At the HSE06 on r²SCAN geometries level, an O atom (bonded to 1 In and 3 Ga; to 1 In and 2 Ga without the defect; 3.92 Å from the defect) at an O vacancy holding two H (charge +2; as one H on metal and a hydroxyl; the missing O was bonded to 2 Ga and 1 Zn; nearest metals Ga at 2.0 Å, Zn at 2.1 Å, Ga at 2.5 Å, Ga at 3.1 Å and In at 3.4 Å) in amorphous InGaZnO4 (remark: such values missed their lab check; a learned potential made the glass) shows a ¹⁷O quadrupole coupling constant (C_Q) of -1.40 MHz.
According to DFT (r2SCAN), an O atom (bonded to 3 In and 1 Zn at 2.08 to 2.21 Å) in a-InGaZnO (In:Ga:Zn = 4:2:3) (defect-free, quenched sample 4) (remark: such values missed their lab check; a learned potential made the glass) has a ¹⁷O quadrupole coupling constant (C_Q) of 2.00 MHz and an EFG tensor asymmetry of 0.30.
According to HSE06 on r²SCAN geometries, an O atom (bonded to 4 In; 3.56 Å from the defect) at an O vacancy (charge +2; the missing O was bonded to 3 In; nearest metals In at 2.4 Å, In at 2.6 Å, In at 2.9 Å, In at 2.9 Å and Zn at 3.2 Å) in a-InGaZnO (In:Ga:Zn = 10:1:1) (remark: such values missed their lab check; a learned potential made the glass) has a ¹⁷O quadrupole coupling constant (C_Q) of 1.90 MHz.
At the LAK on r²SCAN geometries level, an O atom (bonded to 1 In and 2 Zn; 3.36 Å from the defect) at an O vacancy holding one H (charge +1; as H on metal; the missing O was bonded to 1 In, 1 Ga and 1 Zn; nearest metals Ga at 1.8 Å, In at 2.0 Å, Zn at 2.8 Å, In at 3.4 Å and Zn at 3.7 Å) in a-InGaZnO (In:Ga:Zn = 5:1:6) (remark: such values missed their lab check; a learned potential made the glass) shows a ¹⁷O quadrupole coupling constant (C_Q) of 4.44 MHz.
At the LAK on r²SCAN geometries level, an O atom (bonded to 4 In at 2.09 to 2.25 Å) in non-crystalline In-Zn oxide of metal composition In:Zn = 1:1 (defect-free, quenched sample 4) (remark: such values missed their lab check; a learned potential made the glass; the sign means little, as η is near 1) shows a ¹⁷O quadrupole coupling constant (C_Q) of 1.91 MHz.
According to r²SCAN with semicore states, an O atom (bonded to 2 In, 1 Ga and 1 Zn at 1.87 to 2.63 Å) in amorphous In-Ga-Zn oxide (In:Ga:Zn = 2:1:1) (defect-free, quenched sample 4) (remark: such values missed their lab check; a learned potential made the glass; the sign means little, as η is near 1) has a ¹⁷O quadrupole coupling constant (C_Q) of 3.87 MHz.
At the HSE06 on r²SCAN geometries level, an O atom (neighbours Ga at 1.85 Å (which has 3 O), Zn at 2.03 Å (5 O), In at 2.26 Å (6 O), In at 2.33 Å (5 O); 2.81 Å from the defect) at an O vacancy holding one H (charge +1; as H on metal; the missing O was bonded to 2 In, 1 Ga and 1 Zn; nearest metals Ga at 1.9 Å, In at 2.4 Å, In at 2.5 Å, Zn at 2.6 Å and In at 3.4 Å) in amorphous In-Ga-Zn oxide (In:Ga:Zn = 3:1:1) (remark: such values missed their lab check; a learned potential made the glass) shows a ¹⁷O quadrupole coupling constant (C_Q) of -3.52 MHz and an EFG tensor asymmetry of 0.59.
According to DFT (r2SCAN), an O atom (bonded to 3 Ga at 1.87 to 2.15 Å) in amorphous Ga2O3 (defect-free, quenched sample 2) (remark: such values missed their lab check; a learned potential made the glass) has a ¹⁷O quadrupole coupling constant (C_Q) of 5.01 MHz and an EFG tensor asymmetry of 0.05.
According to LAK on r²SCAN geometries, an O atom (bonded to 2 In and 1 Ga at 1.89 to 2.20 Å) in a-InGaZnO (In:Ga:Zn = 1:4:1) (defect-free, quenched sample 2) (remark: such values missed their lab check; a learned potential made the glass) has a ¹⁷O quadrupole coupling constant (C_Q) of 4.93 MHz.
At the HSE06 on r²SCAN geometries level, an O atom (bonded to 2 Ga; 3.97 Å from the defect) at interstitial H (charge -1; as H on metal; nearest metals Zn at 1.7 Å, Zn at 1.7 Å, Zn at 2.4 Å, Zn at 3.1 Å and In at 3.1 Å) in a-InGaZnO (In:Ga:Zn = 1:3:2) (remark: such values missed their lab check; a learned potential made the glass; usually not the lowest form at this charge) shows a ¹⁷O quadrupole coupling constant (C_Q) of 4.87 MHz.